Calculated properties

Within r²SCAN, a Zn atom (bonded to 4 O; 1.94 Å from the defect) at an O vacancy (charge +2; the missing O was bonded to 2 Ga and 1 Zn; nearest metals Ga at 1.6 Å, Zn at 1.9 Å, Zn at 2.5 Å, Ga at 2.8 Å and Zn at 3.1 Å) in amorphous InGaZnO<sub>4</sub> (a-InGaZnO<sub>4</sub>) (remark: such values missed their lab check; a learned potential made the glass; includes a lasting rearrangement of the glass) is found to have a quadrupole coupling C_Q of ⁶⁷Zn of -19.9 MHz and a field-gradient asymmetry η of 0.44.
A Zn atom (bonded to 4 O at 1.94 to 2.02 Å) (the 2nd highest in coupling of 3 such) in a-GaZnO (Ga:Zn = 1:2) (defect-free quenched configuration #2) was studied in r²SCAN (remark: such values missed their lab check; a learned potential made the glass), where its quadrupole coupling C_Q of ⁶⁷Zn equals -5.9 MHz and its field-gradient asymmetry η equals 0.11.